Computed values

formula, space group, system, theory, formation energy [eV per atom]
hexagonal NaSrGa₂Sn₂, "P6₃/mmc, no. 194", spin-unpolarized, DFT-r2SCAN, -0.40
rhombohedral CsSbF₆, "R3̄, no. 148", -, DFT-PBE, -2.57
triclinic MnCrI₄, "P1̄, no. 2", -, r²SCAN+U, -0.71
cubic NaSrCdBi, "F4̄3m, no. 216", -, DFT-r2SCAN, -0.56